Computed values

| compound | space group | system | method | result |
|---|---|---|---|---|
| Sc₄Mg₃Ag₃ | P4/nmm, no. 129 | - | r²SCAN | volume 20.9 Å³ per atom |
| CrNb₁₂O₁₀ | I4mm, no. 107 | - | r²SCAN | energy of formation -1.90 eV per atom |
| Fe5Si2B | I4/mcm | (101) surface | r²SCAN | surface energy 1.93 J/m² |
| boron fluoride oxide | Pnma, no. 62 | - | r²SCAN | bulk modulus 22 GPa |